formula  symmetry  case  method  result
CoNi2Cu3Sn6  P3m1  on the lattice of CoAu2Cu3Sn6  r2SCAN  calculated band gap 0.00 eV
HfAg3NaTe4  P-43m, #215  +2.4% uniaxial strain along [001]  LDA  hole mass (harmonic mean over directions) 0.528 m_e